Sc-doped monoclinic ZrO2 (P21/c) with Sc on 12.5% of cation sites and charge-compensating vacancies on 3.12% of O sites, εxx = εyy = -2% referred to the polar phase's (001) plane, this phase's own lowest-energy orientation, one SQS realization, Zr28Sc4O62 by HSE06 on r2SCAN+rVV10 geometries (remark: not checked against measurements) → calculated band gap Eg (counting any defect levels) 5.09 eV
amorphous InGaZnO4 of low density (5.53 g/cm³), O atom (bonded to 1 In and 2 Ga; 3.44 Å from the defect) at an O vacancy with one H 2.7 Å away (charge -1; as H on metal; the missing O was bonded to 1 Ga and 2 Zn; the metals nearest to the vacant site are Ga at 1.4 Å, Zn at 1.8 Å, Ga at 2.9 Å, Zn at 3.4 Å and Ga at 3.7 Å) by DFT (r2SCAN) (remark: not checked against measurements; a learned potential made the glass; metals trap two of the electrons, and in HSE06 such forms are almost never as stable as charge +1; without the cell's charged background, about 0.2 eV higher per unit of positive charge; with the core hole its sign may differ) → initial-state oxygen 1s core-electron binding energy minus its mean value in the film without defects 0.17 eV, O 1s binding energy shift without final-state effects, relative to the same atom in the absence of the defect -0.13 eV
fluorinated bixbyite In2O3(111), with 3.4 bridging F per nm², Si atom (in C3H9Si; bonded to 3 C, and to F of the surface) of reacted SiMe3Cl (split into C3H9FSi (with F from the slab, with no bond to the surface) and Cl (on In)), coverage 0.56 per nm² by r2SCAN ΔSCF on r2SCAN+rVV10 geometries (remark: not checked against measurements; other products may be lower) → Si 2p3/2 XPS chemical shift vs. Si bonded to 3 C and one Cl in gas-phase TMCS 0.28 eV, Si 2p3/2 ΔEi, initial-state part, relative to Si bonded to 3 C and Cl in gaseous TMCS 0.97 eV, ΔEFS, final-state part of the Si 2p3/2 CLS referenced to Si bound to 3 C and Cl in gaseous (CH3)3SiCl -0.69 eV
amorphous In-Zn mixed oxide with a molar In-to-Zn ratio of 1:5, O atom (of a hydroxyl; neighbours Zn at 1.95 Å (which has 4 O), Zn at 2.07 Å (4 O), Zn at 2.17 Å (4 O); H at 1.011 Å; 1.01 Å from the defect) at interstitial H (charge +1; as a hydroxyl; nearest metals Zn at 2.3 Å, Zn at 2.4 Å, Zn at 2.8 Å, Zn at 2.8 Å and Zn at 2.8 Å), convolved with a 1 eV broadening function, energies calibrated on the observed peak of ZnO by r2SCAN with a full core hole (remark: not checked against measurements; a learned potential made the glass) → absolute height of the 1st of 2 peaks in the oxygen K-edge absorption spectrum 1.08 Mb, X-ray absorption cross-section σ at the 2nd of 2 O K-edge peaks 1.55 Mb
adsorbed H2O2 on Mo(110) with preadsorbed CO at 12.5 per nm², surface cell area 1.12 nm² by optB88-vdW//rev-vdW-DF2 (remark: the same calculation in rev-vdW-DF2 missed its lab check on clean surfaces) → ΔE_ads (negative for stable adsorption) -0.44 eV
α-cristobalite SiO2(101) surface with 4.9 single silanol groups per nm², Co atom (in CoHO2; bonded to O, and to 2 O of the surface) of the adsorbed product of the step O-Co(C5H5)* + H2O2 → O-Co(OOH)* + CpH (earlier: CoCp2 binds at O-H and loses Cp as CpH), 0.61 nm⁻² coverage by r2SCAN on r2SCAN+rVV10 geometries (remark: the product may have lower forms; less sure, as electrons probably drifted into a level that the hole pulls down) → QTAIM charge of Co in the presence of the core hole, including the hole's charge 1.17 e, Co local magnetic moment (spin part, with core hole) 1.54 Bohr magnetons, adsorbate's uptake of Bader electrons in response to core ionisation (overstates the charge transfer) 0.59
bare bixbyite Y2O3(111), reaction Y(SCH3)3* + 3 H* (on O) → Y vacancy holding 3 H + Y(SCH3)3(g) at a top Y atom (originally bonded to 5 O), 1.94 nm² cell by rev-vdW-DF2//r2SCAN+rVV10 (remark: not checked against measurements; a state may be metastable) → ΔE_des of the etch product 6.58 eV
extra hydrogen atom in an interstitial position near the (001) Si/SiO2 boundary (atomistic model 3), within amorphous SiO2, 1.3 Å off interface 1, attached to 1 Si in charge state q = +1, to 1 Si in charge state q = -1 by hybrid DFT (HSE06) (remark: one site in one model; one charge is only metastable; its rebonding leaves an atom further out short of a bond; this method missed its lab check) → ε(+1/-1) − E_VBM, Si 1.29 eV, E_CBM(Si) − ε(+1/-1) -0.17 eV, defect level (+1/-1) above EV of a-SiO2 4.80 eV, (+1/-1) charge transition level below the CBM of amorphous SiO2 2.67 eV
the reaction cyclo[CH2CH2CH2CH2CH2CH]* → cyclo[CH2CH2CH2CH2CHCH]* + H* on Pt(111) by harmonic transition-state theory on r2SCAN+rVV10//rev-vdW-DF2 (remark: the same calculation in rev-vdW-DF2 missed its lab check on barriers) → log10 kf(200 °C) in s⁻¹ 5.8, log10 kf(300 °C) in s⁻¹ 7.1, log10 kf(400 °C) in s⁻¹ 8.0, log10(k_rev/s⁻¹) at 300 °C, per site at unit coverages 3.7
HfZrO4 (P21), Pd on Zr's site, an ordered alloy by r2SCAN with HSE06 band edges (remark: less sure for a partly filled d or f shell; the host's gap may be too narrow) → (0/+2) charge transition level above the VBM 0.86 eV, (0/+2) charge transition level below the CBM 4.85 eV, (-1/0) charge transition level above the VBM 2.12 eV, (-1/0) charge transition level below the CBM 3.59 eV, (-2/-1) charge transition level above the VBM 2.82 eV, (-2/-1) charge transition level below the CBM 2.88 eV
reaction Ru(acac)2(CO)2* → Ru(acac)2(CO)* + CO* on Al-terminated RuAl(100), acac: acetylacetonate by harmonic transition-state theory on r2SCAN+rVV10//rev-vdW-DF2 (remark: the same calculation in rev-vdW-DF2 missed its lab check on barriers; the barrier may be far too high, as the path may not begin at the reactant's lowest pose) → log10 kf(200 °C) in s⁻¹ -13.1, log10 kf(300 °C) in s⁻¹ -8.6, log10 kf(400 °C) in s⁻¹ -5.5
near-interfacial V_O defect containing 2 added H atoms, a-Hf0.5Zr0.5O2 on a-SiO2, z = 1.2 Å into amorphous Hf0.5Zr0.5O2, with z = 0 at interface 1 by hybrid DFT (HSE06) (remark: one site in one model; the passivant doesn't stay bonded at the defect; its depth differs with its charge) → total spin magnetic moment (q = +3) 1 Bohr magnetons, maximum Hirshfeld spin moment on a single atom (Hf), charge state +3 0.26 Bohr magnetons
molybdenum disilicide (MoSi2) (I4/mmm, no. 139), Re at the Mo position (Re_Mo) by DFT (r2SCAN) → Bader charge on Re -0.67 e, local magnetic moment on Re 0 Bohr magnetons, relaxation volume ΔV_rel -1.7 Å³, minimum Re-Si distance 2.61 angstrom, minimum Re-Mo distance 3.18 angstrom
molybdenum mononitride (MoN) (Pnma, no. 62), Ta at the Mo position (Ta_Mo), chemical potentials bounded by the elemental phases or spontaneous vacancy formation, competing compounds not considered by DFT (r2SCAN) (remark: not checked against measurements; the perfect host can distort, which makes this less sure) → heat of solution of bulk tantalum at the Mo-rich limit -1.17 eV, heat of solution of bulk tantalum at the N-rich limit -2.20 eV
interstitial hydrogen near the interface between GeO2 and Ge(110), within amorphous GeO2, 1.8 Å off interface 2, attached to 1 O in charge state q = +1, to 1 O in charge state q = -1 by TASK (remark: one site in one model; shallow levels aren't counted; the H stays a proton, with its electrons on the stack's own atoms; its depth differs with its charge) → thermodynamically stable charge state with the Fermi level at the Ge valence band maximum 1 e, thermodynamically stable charge state for EF at the Ge CBM -1 e
amorphous In-Ga mixed oxide with a molar In-to-Ga ratio of 3:1, O atom (bonded to 4 In; 3.35 Å from the defect) at interstitial H (charge +1; as a hydroxyl; nearest metals Ga at 2.5 Å, In at 2.5 Å, In at 2.6 Å, In at 2.6 Å and In at 3.1 Å) by LAK on r2SCAN geometries (remark: such values missed their lab check; a learned potential made the glass) → ¹⁷O quadrupolar coupling constant C_Q 3.16 MHz
FeSi-type RuSi (P213), interstitial Ar, in the growth that favours it most, with chemical potentials relative to the elements of 0 eV for Ar by r2SCAN with HSE06 band edges (remark: an unsure finite-size correction; a lower state may be missing; not checked against measurements) → formation energy at the VBM for charge state +2 11.86 eV, formation energy at the VBM for charge state +1 12.28 eV, formation energy at the VBM for charge state 0 12.87 eV, defect formation energy with EF halfway between the VBM and CBM 12.60 eV
Mg/Hf co-substituted wurtzite-type AlN with cation fractions x_Mg = 25% and x_Hf = 25% and the dopants segregated into completely filled [0001] columns, Al24Mg12Hf12N48 supercell, zero stress, monodomain by r2SCAN+rVV10 (remark: not checked against measurements) → elastic stiffness coefficient c11 (Voigt notation) 292 GPa, elastic stiffness coefficient c12 (Voigt notation) 148 GPa, elastic stiffness coefficient c13 (Voigt notation) 122 GPa, elastic stiffness coefficient c33 (Voigt notation) 200 GPa, elastic stiffness coefficient c44 (Voigt notation) 107 GPa
gaseous Mg(OEt)2, name: diethoxomagnesium by CCSD(T)//ωB97X-D3(BJ) (remark: not checked against measurements) → vertical IP 9.62 eV, adiabatic IP 9.18 eV, adiabatic electron affinity EA_ad 0.38 eV, negative-ion vertical detachment energy 1.25 eV
Br-passivated 2×1 Si(100) surface with each dimer atom capped by a single Br, one impact of a neutral 50 eV Ar atom, perpendicular incidence, path 0.93 Å from Br lying 2.1 Å above the top and 0.70 Å from Si lying at the top itself, slab temperature 0 K by r2SCAN molecular dynamics (remark: one trajectory, not a mean) → final KE of the retained atoms (t = 552 fs) 10.09 eV, ΔE_pot at end of run (552 fs) 15.09 eV, energy dissipated by the damping representing the surrounding solid by the end of the 552 fs run 17.21 eV
zirconium dioxide (ZrO2) (P2_1/c, no. 14), baddeleyite lattice, a < b < c, β = 99°, stretched along [001], other σij = 0 by DFT (r2SCAN) → transverse strain perpendicular to the loading direction and to [010] at 1% tensile strain 0.0 %, transverse strain perpendicular to the loading direction and to [010] at 2.5% tensile strain -0.2 %, transverse strain perpendicular to the loading direction and to [010] at 3.8% tensile strain -0.4 %, transverse strain perpendicular to the loading direction and to [010] at 5% tensile strain -0.5 %, transverse strain perpendicular to the loading direction and to [010] at 6.2% tensile strain -0.7 %, transverse strain perpendicular to the loading direction and to [010] at 7.5% tensile strain -0.7 %
hafnium silicate (HfSiO4) (I4_1/amd, no. 141), P–F complex (P_Si–F_O), charge +1, spin 1/2, about Cs symmetry, nucleus: F with 2 Hf at 2.08 to 2.22 Å and 1 O at 2.38 Å, part of the defect, 2.62 Å from the atom with the most spin by hybrid DFT (HSE06) (remark: this charge is never the stable one) → Voronoi spin population of the atom 0.000 electrons
gas-phase dissociative electron attachment e⁻ + NbPhF4 → NbF4⁻ + Ph by B2GP-PLYP-D3(BJ)//ωB97X-D3(BJ) (remark: not checked against measurements) → thermodynamic threshold (T = 0 K) 1.39 eV
interstitial Ag in amorphous Si3N4, net charge +1, mean of the cells by r2SCAN+rVV10 on r2SCAN geometries (remark: not checked against measurements; a learned potential made the glass; a lower path may be missing; the guest binds to a flaw of the glass in some cells) → diffusion barrier for 10 Å of travel starting at the global-minimum site 3.62 eV
CH3C(CH)CH* → CH3C(C)CH* + H* on θ-CuAl2(101) (Al/Cu-terminated) by harmonic transition-state theory on rev-vdW-DF2 (remark: this method missed its lab check on barriers) → log10(k_rev/s⁻¹) at 300 °C, per site at unit coverages 4.2
rutile-type TiO2 with 1 Zn and 1 W substituted on the Ti sublattice per 16-formula-unit cell, lowest-energy ordering among those sampled, stress-free, SG Fmm2, parent rutile axes with a ≤ b, single domain at 0 K under clamped (fixed-strain) conditions by r2SCAN+rVV10 with PBEsol's Born charges and ε∞ (remark: this method missed its lab check; functionals disagree over twofold along one direction; undoped rutile TiO2 comes out much too soft) → lowest principal value of the static dielectric constant κ 285, intermediate principal static dielectric constant 364, highest principal value of the static permittivity tensor 399
Al2O3 (amorphous, bare surface), C atom (in C2H5O; bonded to 2 H, O and C) of reacted EtOH (split into C2H5O (on Al) and H (on O)), 0.90 nm⁻² coverage by r2SCAN+rVV10 (remark: one small patch, and a learned potential made the glass; other products may be lower) → C-H bond length (min) 1.09 angstrom, maximum C–H bond length 1.10 angstrom, interatomic distance between bonded C and O atoms 1.43 angstrom, d(C–C) 1.51 angstrom, Δz above the uppermost heavy atom of the adsorbate-free surface 2.0 angstrom
4H-SiC (P63mc), Mg on Si's site next to P on C's site, 4H polytype, charge 0, Cs but nearly C3v symmetry, local vibrational mode: the 3rd highest of 4, mostly of atoms other than the defect's Mg, in a phonon gap by PBEsol at r2SCAN's lattice (remark: its lab check passed, but had no case like this) → harmonic wavenumber 701 1/cm
baddeleyite-type hafnia, Nb–Ba complex (Nb_Hf–Ba_Hf), charge -2, spin 1/2, about C1 symmetry, nucleus: Hf with 7 O at 2.05 to 2.23 Å, 3.37 Å from the atom with the most spin by r2SCAN on HSE06 geometries → Voronoi spin population of the atom 0.007 electrons
reaction N2H4* → 2 NH2* on Ru(0001) precovered with 2.0 tmm per nm², 1.02 nm² cell, tmm: trimethylenemethane by harmonic transition-state theory on rev-vdW-DF2 (remark: this method missed its lab check on clean surfaces' barriers) → log10 kf(200 °C) in s⁻¹ 10.7, log10 kf(300 °C) in s⁻¹ 11.2, log10 kf(400 °C) in s⁻¹ 11.5, log10(k_rev/s⁻¹) at 300 °C, per site at unit coverages -5.9
orthorhombic-phase Hf0.5Zr0.5O2 layer contacted on both sides by W(001), with oxygen added at 6.0 atoms nm⁻², Hf atom (bonded to 6 O at 2.01 to 2.23 Å; 2.1 Å from the defect's centre; 3.1 Å into the orthorhombic Hf0.5Zr0.5O2 from the electrode's outer plane that the polarization points away from) at an O vacancy (1.4 Å outside the electrode's outer plane that the polarization points away from) in a stack by r2SCAN ΔSCF (remark: atoms' shifts narrowly missed their lab check; one small model of the interface; the stack has a lower, rebuilt form; atoms move off their sites; the defect has rebonded away from its first site; the frozen core made Hf's shifts 21% too large in test molecules) → Hf 4f core-level shift relative to the same atom in the defect-free structure -0.22 eV
amorphous In-Ga-Zn oxide (In:Ga:Zn = 2:3:1), Ga atom (bonded to 5 O; 3.27 Å from the defect) at interstitial H (charge -1; as H on metal; nearest metals Ga at 1.9 Å, In at 1.9 Å, Ga at 3.0 Å, Ga at 3.2 Å and Ga at 3.3 Å) by DFT (r2SCAN) (remark: such values missed their lab check; a learned potential made the glass; usually not the lowest form at this charge) → ⁷¹Ga quadrupole coupling constant (C_Q) 8.8 MHz, ηQ 0.43